Calculated properties

DFT-HSE06 run on Ga2In [#139] finished: density of states N(E) averaged over approximately E_F ± 0.2 eV = 0.370 states/eV per atom, mean magnitude of the group velocity on the Fermi surface = 14.85 10⁵ m/s
SevenNet-l3i5+D3(BJ) (machine-learned potential) run on ScCsSe2 [#15] finished: V/N = 38.4 Å^3/atom
optPBE-vdW run on zincblende BeS, +1.5% biaxial strain in the (111) plane, other dimensions held finished: CBM effective mass = 0.39 m0
DFT-r2SCAN run on CdMgGe2As4 [#1] finished: CBM effective mass = 0.06 m0